MACE-MPA-0 (machine-learned potential) gives Au2GaSn2 intermetallic in Cmc2_1 (uniaxial strain ∥ [010]: +2.4%) a strain energy per atom of 1.594 meV/atom and an axial stress under uniaxial loading (tensile positive) of 0.858 GPa. EAM (force field) predicts that MgPd4Pt4 intermetallic in I4/mmm (remark: without LO-TO splitting) has a highest optical phonon frequency at Γ of 373 1/cm. WC gives MgTaCo2 in Fm-3m a near-Fermi-level density of states (DOS, window half-width ≈ 0.2 eV) of 0.605 states/eV per atom, a ⟨vF⟩ of 3.152 10⁵ m/s, a spin polarisation of the electronic states near the Fermi level of 43.55 % and a maximum atom-resolved spin moment of 0.506 μ_B. r2SCAN meta-GGA gives K2RbAsF6 in Fm-3m a theoretical direct band gap of 4.652 eV.